Simulation summary

1. TiV2PdN (P4/mmm): DFT-r2SCAN atomic volume 12.8 Å³ per atom
2. Ba6As2NTe (P21/c): r2SCAN+rVV10 atomic volume 36.8 Å³ per atom
3. Ba2Mg12Ag5 (R-3m): DFT-r2SCAN atomic volume 23.8 Å³ per atom
4. RaAc2F8 (C2/m): DFT-r2SCAN atomic volume 17.7 Å³ per atom
5. C17H17BrClNO3 (P-1): r2SCAN+rVV10 atomic volume 10.0 Å³ per atom
6. ordered Zr0.5Ti0.5Sb0.5As0.5 (P-6m2): DFT-r2SCAN atomic volume 20.8 Å³ per atom
7. Ni2Rh3Pt8 (P-1): DFT-r2SCAN atomic volume 14.4 Å³ per atom
8. U2Cu2As3O (P4/nmm): DFT-r2SCAN atomic volume 17.5 Å³ per atom
9. LaAcInN3 (P21/m): DFT-r2SCAN atomic volume 17.3 Å³ per atom
10. Pd7Te3 (C2/m): DFT-r2SCAN atomic volume 17.9 Å³ per atom
11. Li3Mg2IrO6 (C2/m): DFT-r2SCAN atomic volume 9.2 Å³ per atom
12. Pb3Yb4O12 (P-1): DFT-r2SCAN atomic volume 13.5 Å³ per atom